(110) BaCaCdAs2 surface (space group Cmc21, orthorhombic), 8.6 Å thick layer | r2SCAN | surface energy: 0.87 J/m²
Sr2MnO3F (space group P4/nmm), (100) surface, 9.5 Å film | HSE06 (remark: not the ground state; doubtful: it includes the strain energy of another functional's geometry) | surface energy: 0.81 J/m²
(100) PdGeBi surface (space group C2/m, monoclinic), 4.4 Å thick layer | r2SCAN | surface energy: 0.44 J/m²
(110) Sn surface (space group Pa-3, cubic), 4.2 Å thick layer | PBEsol (remark: doubtful: the cells may differ in a second way, such as a distortion that only some of them made, so their differences needn't come from the stated change) | surface energy: 0.49 J/m² [experiment: Sn (phase not stated): mean surface energy = 0.68 J/m² (at melting point)]